* Ag10Si4O13 (P-1): r²SCAN bulk modulus divided by modulus of rigidity 4.65, longitudinal elastic wave velocity (v_l) 3.86 km/s, S-wave velocity V_S 1.58 km/s, average sound velocity 1.79 km/s, T_D 223 K, lower limit of lattice thermal conductivity 0.68 W/m·K
* Ta3Sb (Pm-3n): r²SCAN spectral position of the reflectivity minimum 550 nm, reflectance at the dip 51 %
* Pd1 Pt1 Y2 (P2₁/m): r²SCAN average Bader volume per Y atom 15.7 Å^3, average Bader volume per Pd atom 27.8 Å^3, average Bader volume per Pt atom 29.4 Å^3
* Cr1 Ir1 Mo1 Ni1 (Pmmm): r²SCAN PDOS(E_F) of molybdenum 4d orbitals per eV per atom of Mo 0.49, PDOS(E_F) of chromium 3d orbitals per eV per atom of Cr 0.61, PDOS(E_F) of nickel 3d orbitals per eV per atom of Ni 0.31, PDOS(E_F) of iridium 5d orbitals per eV per atom of Ir 0.37
* Hf1 Pd2 Sc1 (P4/mmm): r²SCAN spectral position of the reflectivity minimum 430 nm, reflectance at the dip 19 %
* TiIr5Al4 (P4/mmm): r²SCAN Im ε_inter at ħω = 0.5 eV 53, Im ε_inter at ħω = 0.75 eV 21, Im ε_inter at ħω = 1 eV 17, Im ε_inter at ħω = 1.25 eV 23, Im ε_inter at ħω = 1.5 eV 17, Im ε_inter at ħω = 2 eV 14
* Ca5 In1 Sn4 (P4/mmm): r²SCAN calculated band gap including spin-orbit coupling 0.00 eV
* N3 Np2 (Ia-3): r²SCAN DOS(E_F) 0.31 per eV per atom
* Au2 Pd3 Sb2 (C2/m): r²SCAN (remark: metallic, and in good metals electrons carry most of the heat) bulk modulus divided by modulus of rigidity 9.58, longitudinal elastic wave velocity (v_l) 3.31 km/s, S-wave velocity V_S 1.00 km/s, average sound velocity 1.14 km/s, T_D 129 K, lower limit of lattice thermal conductivity 0.43 W/m·K
* Ba2 Fe3 La1 O8 (P4/mmm): r2SCAN+U absolute value of the nuclear quadrupole coupling constant of lanthanum 40.3 MHz, maximum lanthanum nuclear quadrupole resonance (NQR) frequency 8.63 MHz
* Cl4 Co1 F2 K2 (C2/m): HSE06 calculated lowest direct bandgap 1.78 eV
* Fe2 La1 Si4 Y1 (Pm): r²SCAN electric field gradient (EFG) V_zz at lanthanum nuclei 2.68 ×10²¹ V/m², quadrupole asymmetry parameter for lanthanum 0.74, absolute value of the nuclear quadrupole coupling constant of lanthanum 13.3 MHz, maximum lanthanum nuclear quadrupole resonance (NQR) frequency 2.69 MHz, electric field gradient (EFG) V_zz at yttrium nuclei 2.19 ×10²¹ V/m², quadrupole asymmetry parameter for yttrium 0.51
* Fr2PdBi2 (Cmcm): r2SCAN+rVV10 formation energy -0.46 eV per atom
* Br3 Eu2 Sb1 Sr1 (P4/mmm): r2SCAN+rVV10 real part of the dielectric function at 633 nm 6.1, imaginary part of the dielectric constant at a wavelength of 633 nm 2.4
* Ag1 Ru1 Y2 (P4/mmm): r²SCAN NN Y–Ag separation 3.03 Å, NN Y–Ru separation 3.03 Å
* Ca1 O5 Ti2 (C2): GW (G0W0 from r2SCAN) calculated band gap 4.00 eV
* Ge4 La2 Pd1 Pt3 (P-4m2): r²SCAN average Bader volume per La atom 21.1 Å^3, average Bader volume per Pd atom 19.3 Å^3, average Bader volume per Pt atom 23.1 Å^3, average Bader volume per Ge atom 15.9 Å^3
* CaTeO3 (Pca21): r2SCAN+rVV10 shear modulus μ 16.6 GPa, E 42.0 GPa, Poisson's coefficient ν 0.27, D_calc 4.26 g/cm3, modulus of hydrostatic compression 28.0 GPa, universal elastic anisotropy (A_U) 1.4
* B6 Ta1 V2 (P6/mmm): r²SCAN tantalum 5d occupation number per atom 4.0, occupied Ta 5d band center relative to the Fermi level -5.24 eV, vanadium 3d occupation number per atom 3.9, occupied V 3d band center relative to the Fermi level -3.22 eV, boron 2p occupation number per atom 2.6, occupied B 2p band center relative to the Fermi level -6.43 eV
* Pd8 Sb2 Sn1 (Cm): r²SCAN NN Pd–Sb separation 2.60 Å, NN Pd–Sn separation 2.67 Å
* Be3 Rb2 Se4 (Ibam): r²SCAN formation energy -1.12 eV per atom
* AgScTe3 (P21/m): r2SCAN+rVV10 reflectivity at 450 nm 44 %, reflectivity at 550 nm 42 %, reflectivity at 633 nm 39 %, reflectivity at 650 nm 38 %
* CaLaAuSe3 (P21/m): r2SCAN+rVV10 convex hull distance ΔE_hull 136 meV per atom, cohesive energy 4.72 eV per atom, D_calc 6.48 g/cm3, ΔH_f (incl. SOC) -1.660 eV per atom
* Hf1 Sn1 Ti1 (P6₃/mmc): r²SCAN tin 5p occupation number per atom 3.1, occupied Sn 5p band center relative to the Fermi level -3.22 eV
* Al1 Ir1 Ti1 (P6₃/mmc), recoil-free γ-ray resonance absorption by iridium-193: r²SCAN δ_IS (Ir, rel. to Ir metal) 1.04 mm/s
* Co1 Cu1 Ni2 (R3m): HSE06 calculated spin-resolved band gap (one channel) 0.56 eV
* In3SbTe6 (P21/m): r2SCAN+rVV10 bulk modulus divided by modulus of rigidity 2.25, longitudinal elastic wave velocity (v_l) 2.50 km/s, S-wave velocity V_S 1.32 km/s, average sound velocity 1.48 km/s, T_D 138 K, lower limit of lattice thermal conductivity 0.28 W/m·K
* Ag3 In4 Sr2 Zn1 (P-4m2): r²SCAN energy width ΔE of the hyperbolic window 0.00 eV, avg. Im ε_inter for λ from 800 to 2500 nm 31
* TiCoCuIn (F-43m): r²SCAN absorption cross section per particle volume (C_abs/V) for a small sphere immersed in water, 400 to 700 nm 14 μm²/μm³, absorption cross section per particle volume (C_abs/V) for a small sphere immersed in water, 700 to 1350 nm 5.7 μm²/μm³
* CsCa(N3)3·H2O (P-1): r²SCAN shear modulus μ 9.0 GPa, E 23.0 GPa, Poisson's coefficient ν 0.28, D_calc 2.49 g/cm3, modulus of hydrostatic compression 16.1 GPa, universal elastic anisotropy (A_U) 1.9
* HfCoRhCu (Pmmm): r²SCAN maximum ρλ over the transport axes 35.0 ×10⁻¹⁶ Ω m², transport spin polarisation -38 %
* AgSiF6 (P-1): r²SCAN elastic stiffness C11 76.1 GPa, elastic stiffness C12 6.2 GPa, elastic stiffness C13 30.8 GPa, elastic stiffness C22 50.1 GPa, elastic stiffness C23 24.5 GPa, elastic stiffness C33 78.2 GPa